DFT results

| compound | symmetry | case | method | remark | ionization potential [eV] |
|---|---|---|---|---|---|
| (100) FrLiMgTe2 surface | #119 | 6.9-Å-thick slab | HISS | doubtful: the cells may differ in a second way, such as a distortion that only some of them made, so their differences needn't come from the stated change | 4.9 |
| (010) TlCuTiTe3 surface | #11 | 7.8-Å-thick slab | HSEsol | doubtful: this k-mesh is coarse for a metal | 5.3 |
| Mo2SeTe3 | P2/m | sheet, 1 layer | rVV10 | doubtful | 4.9 |
| (010) ordered Cd0.75Zn0.25S0.75Te0.25 surface | #8 | 10.3-Å-thick slab | PBEsol | - | 5.7 |
| (11-20) ordered In0.2Al0.8As0.2Sb0.8 surface | #160 | 8.7-Å-thick slab | r²SCAN | - | 5.1 |
| (010) W2RuSe4 surface | #2 | 13.2-Å-thick slab | r²SCAN | - | 5.0 |
| (001) scheelite-type RbO4I surface | - | 12.9-Å-thick slab | PBEsol | - | 7.6 |
| MgAl2GeN4 | I-42m | (100) surface, 9.0 Å film | PBEsol | - | 6.0 |
| Cd2SnO4 | Pbam | (110) surface, 9.7 Å film | PBEsol | - | 5.3 |
| roterbärite (CuPdBiSe3) | - | (010) slab, 11.9-Å-thick slab | r²SCAN | - | 5.2 |
| (110) CdSn4Te5 surface | #79 | 13.9-Å-thick slab | r²SCAN+SOC | - | 4.4 |
| ordered W0.5Mo0.5S1.5Se0.5 | #6 | isolated sheet, 2-layer | rev-vdW-DF2 | doubtful | 5.8 |
| (110) ordered Mg0.5Hg0.5S surface | #26 | 10.6-Å-thick slab | HSE06 | - | 6.7 |
| (101) α-tellurium dioxide surface | #92 | 8.1-Å-thick slab | HISS | - | 7.2 |
| (100) Cd2ZnSeTe2 surface | #119 | 6.6-Å-thick slab | TASK | - | 5.5 |
| HfTeSe4 | #12 | isolated sheet, 1 monolayer | r²SCAN | - | 5.8 |
| Bi5SbS2Te7 | Cm | sheet, 2 layers | HSE06+D3(BJ) | - | 5.5 |
| BeHgS2 | R3m | (11-20) surface, 3.7 Å film | r²SCAN | - | 6.5 |
| NaICl2 | P63/mmc | (10-10) surface, 3.8 Å film | HSE06 | - | 6.7 |
| WMoSSe3 | P2/m | sheet, 2 layers | HSE06+D3 | - | 5.8 |
| α-V2O5 | Pmmn | (100) surface, 7.1 Å film | HSEsol | - | 8.8 |
| Ga6Se5S | #8 | isolated sheet, 1 monolayer | HSE06+D3(BJ) | doubtful | 6.4 |
| CdHg2Se2Te | Cmc21 | (100) surface, 19.8 Å film | r²SCAN | - | 5.4 |
| (010) ordered Cd0.8Zn0.2Te surface | #8 | 4.5-Å-thick slab | HSE06 | - | 5.9 |